DFT results

| Formula | Space group | Theory | D_calc [g/cc] | E_compound − E_competing phases [meV atom⁻¹] | Atomisation energy per atom [eV atom⁻¹] |
|---|---|---|---|---|---|
| LiZnGaAs2 | P-4m2 | r2SCAN+rVV10 | 5.06 | 75 | 2.96 |